Simulation summary

Formula	Symmetry	System	Method	Remark	Defect formation energy [eV]
Ta₂CoAl₃	P6₃/mmc	neutral vacancy on the cobalt sublattice, 36-atom simulation cell, with respect to the elemental phases	optPBE-vdW	doubtful: it includes the strain energy of another functional's geometry	2.1